At the r2SCAN+rVV10 level, OH adsorbed on amorphous Si3N4 with 4.3 F and 4.3 NH per nm² (adsorbed without dissociation, 0.86/nm²) (remark: one small patch, and a learned potential made the glass; the surface is metastable, as it has a lower form; a bond of the surface opens) shows a shortest interfacial O-Si bond, adsorbate O to substrate Si of 1.63 Å and a largest Δr(O–H) upon adsorption of -0.013 Å.